First-principles data

r²SCAN+rVV10 predicts that a (210)-oriented TaNiSi surface (Pnma, #62) (spin polarization neglected) has a surface energy of 2.7 J/m2.

r2SCAN predicts that a (021)-oriented ordered LaIr<sub>3</sub>Ga<sub>1.875</sub>Al<sub>0.125</sub> surface (Cmm2, #35) has a surface energy of 1.8 J/m2.